DFT results

## monoclinic Pb2GeSiO8 (space group C2/m)
HSE06 hybrid DFT results
calculated smallest direct gap: 1.368 eV